Calculated properties

| formula | space group | case | method | remark | result |
|---|---|---|---|---|---|
| SiF3 on Si-terminated Mo3Si(110) | - | - | rev-vdW-DF2 | - | sum of net atomic Bader charges over the adsorbate -0.36 e; ΔΦ_ads at an area of 1.35 nm² per adsorbate 0.83 eV; wavenumber of the stiffest harmonic adsorbate mode 833 1/cm |
| amorphous Ga-Zn mixed oxide with a molar Ga-to-Zn ratio of 2:1 | - | O atom (bonded to 2 Ga and 1 Zn; 1.59 Å from the defect) at interstitial H (charge +1; as a hydroxyl; nearest metals Zn at 2.2 Å, Zn at 2.4 Å, Zn at 2.5 Å, Ga at 2.7 Å and Zn at 2.9 Å) | LAK on r2SCAN geometries | such values missed their lab check; a learned potential made the glass | ¹⁷O C_Q 3.27 MHz |
| a Si dangling bond (backed by three Si) with added Cl near the interface of nitrided SiO2 on Si(001) | - | 1.4 Å into the Si from interface 1 | r2SCAN | one site in one model; shallow levels aren't counted; a lower structure may be missing | Fermi-level-independent charge state within the band gap of Si 0.00 e |
| InPd2Ca2 | C2/c | r²SCAN geometry, b < c < a setting | r2SCAN | - | average carrier speed at the Fermi level 5.80 ×10⁵ m/s |